Calculated properties

| formula | space group | theory | remark | relative total energy (Pm phase taken as zero) [meV per atom] |
|---|---|---|---|---|
| wurtzite SiGe | - | Tersoff (force field) | - | 0.68 |
| rhombohedral RhCo | R-3m | r2SCAN | doubtful: it includes the strain energy of another functional's geometry | -4.03 |